At the DFT (r2SCAN) level, ScNbO4 in Cmmm, No. 65 (fixed YNbO4 cell) shows an electron effective mass m* of 0.96 m0.
According to DFT (r2SCAN), Cd4Te3Se in P-43m (+3% biaxial strain in the (111) plane) has a total energy per atom referenced to zero strain of 12.81 meV per atom and a ⟨σ∥⟩ (tension positive) of 2.103 GPa.
At the DFT (r2SCAN) level, MoRe in R-3m, No. 166 (at 16 GPa) shows a density of states N(E) averaged over approximately EF ± 0.2 eV of 0.789 states/eV per atom and an average Fermi velocity of 7.054 10⁵ m/s.
According to PET-MAD-S 1.6 (machine-learned potential), Ga6P5As in P3m1 has an atomic volume of 20.6 A^3/atom.
According to DFT-PBEsol, BaSrTi2O6 in I4mm (-2.4% biaxial strain in the (001) plane) has an atomic volume of 12.1 A^3/atom.
According to DFT-PBEsol, VSi in F-43m, No. 216 has a density of states N(E) averaged over approximately EF ± 0.2 eV of 1.355 states/eV per atom, an average Fermi velocity of 1.949 10⁵ m/s, a DOS spin polarization near EF of 40.86 % and a largest local spin magnetic moment μ_spin of 0.506 μ_B.
At the PET-OMat-S+D3(BJ) (machine-learned potential) level, ordered WS1.5Se0.5 in Cm, No. 8 shows an atomic volume of 18.2 A^3/atom.
According to TPSS, PtAl in R-3m, No. 166 has a density of states N(E) averaged over approximately EF ± 0.2 eV of 0.270 states/eV per atom, an average Fermi velocity of 9.733 10⁵ m/s and an E − E(P213) of 251.3 meV per atom.
At the rigid-ion Morse (force field) level, ordered Sn0.5Si0.5O2 in R-3m, No. 166 shows a lowest zone-centre optic mode frequency (negative when imaginary) of -218.9 1/cm.
According to DFT-PBEsol, TaIrCoAl in P4mm has a density of states N(E) averaged over approximately EF ± 0.2 eV of 0.600 states/eV per atom, a direction-averaged Drude plasma frequency of 5.416 eV, an in-plane Drude plasma frequency of 5.263 eV, a direction-averaged resistivity scaling figure of merit (ρ0λ) of 9.025 10⁻¹⁶ Ω m², a basal-plane ρλ of 9.026 10⁻¹⁶ Ω m² and a ρλ product along [001] of 9.023 10⁻¹⁶ Ω m².
At the SCAN level, TiTaMo6 in P4/mmm, No. 123 shows a density of states N(E) averaged over approximately EF ± 0.2 eV of 0.546 states/eV per atom.
According to DFT (LDA), hexagonal CrSi2 (biaxial ε∥ = -2.25%, (0001) plane) has a total energy per atom referenced to zero strain of 17.77 meV per atom and a ⟨σ∥⟩ (tension positive) of -11.81 GPa.
According to PET-OMAD-S (machine-learned potential), ordered In0.5Ga0.25Al0.25As in Pmm2, No. 25 (fixed In2GaAlSb4 cell) (remark: without LO-TO splitting) has a top zone-centre optical mode of 263 1/cm.
According to DFT-PBE, a sheet of VCrCl6 (+3% biaxial strain in its plane) has a total magnetic moment per atom of 0.62 Bohr magnetons per atom.
At the DFT-PBEsol level, Ge2BiSb3Se8 in Pm, No. 6 shows a d_avg (Se site to first-shell neighbours) of 3.043 Å.
At the PW91 level, ordered Sc0.6In0.4N in I4/mmm, No. 139 shows a directionally averaged hole effective mass (harmonic mean) of 0.490 m0.